Calculated properties

We ran DFT-r2SCAN on Zn2Cd2Se3Te (space group Pm) and found that its volume is 27.2 Å3/atom.

When InAlP<sub>2</sub> (space group P-4m2, No. 115) (biaxial ε<sub>∥</sub> = +2%, (001) plane) is calculated with AM05, the ΔE vs. the undeformed cell is 5.748 meV per atom and the half-trace of the in-plane stress tensor (compression negative) is 2.017 GPa.

When ScInAl2N4 (space group I-4) is calculated with PET-OMAD-S (machine-learned potential), the Hill shear modulus is 65.09 GPa, the polycrystalline Young's modulus (Hill) is 172.5 GPa, the second-order elastic constant C<sub>11</sub> is 221.8 GPa, the second-order elastic constant C<sub>12</sub> is 141.9 GPa, the second-order elastic constant C<sub>13</sub> is 137.5 GPa and the second-order elastic constant C<sub>33</sub> is 203.9 GPa.

When AgCoPd<sub>2</sub>As<sub>2</sub> (space group P-4m2, No. 115) (at the lattice parameters of RhCoPd<sub>2</sub>As<sub>2</sub>) is calculated with TM, the computed band gap is 0.00 eV.

We ran DFT-PBEsol on Li<sub>2</sub>InGaS<sub>4</sub> (space group I-4, No. 82) and found that its bulk elastic modulus is 43 GPa.

When TiMo<sub>3</sub>S<sub>6</sub>Te<sub>2</sub> (space group P3m1, No. 156) is calculated with r²SCAN+rVV10 (remark: doubtful: it includes the strain energy of another functional's geometry), the E<sub>f</sub> is -0.91 eV atom⁻¹.

When B3 BeS (uniaxial strain ∥ [110]: +2%) is calculated with DFT-PBEsol, the volume is 14.3 Å3/atom.

When Li<sub>2</sub>Ga<sub>2</sub>SSe<sub>3</sub> (space group C2, No. 5) is calculated with SevenNet-0 (machine-learned potential), the minimum optical phonon frequency ω<sub>min</sub> at the Γ point (imaginary modes negative) is 72.99 1/cm.

We ran DFT-HSE06 on Fr<sub>2</sub>ZnF<sub>5</sub> (space group P4/mmm, No. 123) (uniaxial strain ∥ [110]: -1%) and found that its volume is 23.1 Å3/atom.

We ran PET-OMat-S (machine-learned potential) on Mn<sub>3</sub>Co<sub>4</sub>Ge<sub>2</sub> (space group P-3m1, No. 164) and found that its E<sub>f</sub> is -0.17 eV atom⁻¹.

We ran r²SCAN+SOC on Ga6P2AsSb3 (space group P3m1) (+3.6% uniaxial strain along [0001], other dimensions held) and found that its ΔE vs. the undeformed cell is 12.72 meV per atom and its axial stress under uniaxial loading (tensile positive) is 4.416 GPa.

When BaCu<sub>2</sub> (space group Cmmm, No. 65) is calculated with SevenNet-0 (machine-learned potential), the ω<sub>max</sub>(Γ) of the simulation cell is 147.0 1/cm.